Simulation summary

r2SCAN gives PtNi₃Al₆ in P3m1 a lattice constant a of 4.064 Å, a lattice constant c of 9.907 Å, a density of 6.247 g/cm³, a mean distance to the nearest neighbour of 2.429 Å and a shortest distance between two atoms of 2.387 Å.

r2SCAN predicts that Sc₂Cu₂Bi in P4/mbm has a lattice constant a of 6.965 Å and a lattice constant c of 3.903 Å.

r2SCAN gives O-site F in Cs₂IrOCl₅ in Cmcm (1 out of 4) a lattice constant a of 7.144 Å, a lattice constant b of 16.69 Å, a lattice constant c of 8.692 Å, a mean distance from the doped site to its nearest neighbour of 1.937 Å and a change in volume per atom of -0.018 %.

r2SCAN gives Sr₄YTe₅ in I4/m a lattice constant a of 10.39 Å and a lattice constant c of 6.578 Å.

r2SCAN gives Cd substituting for Au in BaAgAuS2 in C2/m (1 in 6) a lattice constant a of 5.934 Å, a lattice constant b of 14.15 Å, a lattice constant c of 5.576 Å, a mean distance from the doped site to its 2 nearest neighbours of 2.500 Å and a change in volume per atom of 0.126 %.

r2SCAN gives Rh-site Ag in RhSn₂ in I4/mcm (1 out of 8) a lattice constant a of 6.477 Å, a lattice constant c of 5.753 Å, a mean distance from the doped site to its 10 nearest neighbours of 2.898 Å and a change in volume per atom of 2.096 %.

r2SCAN gives Sn-site Rh in stannite-type Cu₂HgSnTe₄ (1 out of 4) a lattice constant a of 6.236 Å, a lattice constant c of 12.14 Å, a mean distance from the doped site to its 4 nearest neighbours of 2.546 Å and a change in volume per atom of -2.564 %.

r2SCAN gives Ga substituting for Hg (site 2 of 3) in Hg3Zn3Se2Te4 in Pmm2 (1 in 6) a lattice constant a of 4.371 Å, a lattice constant b of 4.378 Å, a lattice constant c of 18.57 Å, a mean distance from the doped site to its 4 nearest neighbours of 2.599 Å and a change in volume per atom of -0.431 %.

r2SCAN gives Sr-site Ba (15-fold site) in Sr₃Ir₂Ga₄ in C2/m (1 out of 12) a lattice constant a of 11.65 Å, a lattice constant b of 4.425 Å, a lattice constant c of 8.762 Å, a mean distance from the doped site to its 15 nearest neighbours of 3.493 Å and a change in volume per atom of 1.189 %.

r2SCAN+D3(BJ) predicts that As₄Se₃ in R-3m has a lattice constant a of 3.744 Å and a lattice constant c of 39.61 Å.

r2SCAN predicts that Co-site Au in CoNi₃Al₄ in Pmmm (1 out of 4) has a lattice constant a of 2.878 Å, a lattice constant b of 4.082 Å, a lattice constant c of 8.166 Å, a mean distance from the doped site to its 8 nearest neighbours of 2.599 Å and a change in volume per atom of 3.135 %.

r2SCAN gives S-site Si (site 4 of 5) in ZnS in Cm (1 out of 20) a lattice constant a of 6.580 Å, a lattice constant b of 3.799 Å, a lattice constant c of 15.91 Å, a mean distance from the doped site to its 4 nearest neighbours of 2.398 Å and a change in volume per atom of 0.598 %.

r2SCAN gives Bi-site W in Ba₂AlBiO₆ in Fm-3m (1 out of 4) a lattice constant a of 8.135 Å, a mean distance from the doped site to its 6 nearest neighbours of 1.946 Å and a change in volume per atom of 0.145 %.

r2SCAN+D3(BJ) gives TaW3S3Se5 in P3m1 a lattice constant a of 3.286 Å and a lattice constant c of 25.52 Å.

HSE06 gives Zn-site Ga in RbZn₂BO₃Br₂ in R32 (1 out of 8) a lattice constant a of 4.967 Å, a lattice constant c of 30.55 Å, a mean distance from the doped site to its 3 nearest neighbours of 1.978 Å and a change in volume per atom of 1.437 %.

r2SCAN predicts that Ge-site Nb in ilmenite-type ZnGeO₃ (doped with 12.5% niobium) has a lattice constant a of 5.020 Å, a lattice constant c of 13.84 Å, a mean distance from the doped site to its 6 nearest neighbours of 2.040 Å and a change in volume per atom of 2.056 %.